adsorbed SiH₂Cl on the Ni-terminated (100) surface of δ-Ni₂Si (axis convention b < a < c) by rev-vdW-DF2 → shortest bond from adsorbate Si to surface Ni 2.22 Å, shortest bond from adsorbate Si to surface Si 2.93 Å, shortest bond from adsorbate H to surface Ni 1.63 Å, Si-H bond length within the adsorbate 1.66 Å, Si-Cl bond length within the adsorbate 2.07 Å
cyclo-CH(SiH)CHCHCHCH adsorbed on the Ni/Si-terminated NiSi(111) surface by rev-vdW-DF2 → shortest bond from adsorbate Si to surface Ni 2.28 Å, shortest bond from adsorbate Si to surface Si 2.38 Å, shortest bond from adsorbate C to surface Ni 2.08 Å, shortest bond from adsorbate C to surface Si 1.92 Å, Si-H bond length within the adsorbate 1.50 Å, Si-C bond length within the adsorbate 1.93 Å
SiF₄/NiAl(110), clean surface, undissociated, 1.08 molecules/nm² by r2SCAN+rVV10 (remark: partly dissociated, with a bond stretched by over 18%) → shortest bond from adsorbate Si to surface Ni 2.20 Å, shortest bond from adsorbate F to surface Al 1.82 Å, largest change in Si-F bond length on adsorption 0.371 Å
SiH₄ adsorbed on the clean Ni(111) surface, coverage 1.20 per nm², reacted: split into SiH3 (on Ni) and H (on Ni), 1 Si-H bond opened by vdW-DF2 → shortest bond from adsorbate Si to surface Ni 2.24 Å